First-principles data

2H-VS2 by LDA (remark: doubtful) → volume 15.8 Å³/atom
Sr4Sc4In3Ga (I4mm), +1% uniaxial strain along [110] by PET-OMat-S (machine-learned potential) → energy relative to the unstrained cell 0.668 meV/atom, uniaxial stress, positive in tension 0.622 GPa
rhombohedral GaSF (R3m, no. 160), at 6 GPa by PET-OMAD-S+D3(BJ) (machine-learned potential) → lowest optical phonon at the zone centre (negative if imaginary) 75.29 cm⁻¹
rhombohedral MnFe2Ni (R-3m, no. 166) by optB86b-vdW → density of states within about 0.2 eV of the Fermi level 1.353 states/eV per atom, mean Fermi velocity 2.122 10⁵ m/s, spin polarisation near the Fermi level -18.41 %, largest spin moment on one atom 2.670 μB
orthorhombic ThTeF2 (Pmmn, no. 59), -2.4% uniaxial strain along [001], other dimensions held by PET-OMat-S (machine-learned potential) → energy relative to the unstrained cell 4.333 meV/atom, uniaxial stress, positive in tension -2.997 GPa
trigonal HfSSe (P3m1, no. 156) by HSE12s → calculated smallest direct gap 1.887 eV
trigonal In2GaN2As (P3m1, no. 156), +1.5% shear strain between [1-100] and [11-20] by PBEsol → calculated band gap 0.00 eV
MgCdGe2P4 (I-4) by PBEsol+D3(BJ) → hole mass (harmonic mean over directions) 0.239 m_e
tetragonal AlBAs2 (P-4m2, no. 115) by HSE06 → calculated band gap 1.34 eV
rhombohedral KY2NbO6 (R3, no. 146) by r2SCAN+D3(BJ) → mean electronic relative permittivity 3.824, long-wavelength refractive index (mean over directions) 1.956, birefringence (extraordinary less ordinary index) -0.053
tetragonal Ga2Te3 (I4_1md, no. 109), -0.75% biaxial strain in the (001) plane by HISS → calculated band gap 1.88 eV [experiment: unstrained Ga2Te3 (F-43m): band gap = 1.1 eV (298 K)]
FrFeF6 (R-3), on the lattice of FrOsF6 by HISS → lowest optical phonon at the zone centre (negative if imaginary) 30.85 cm⁻¹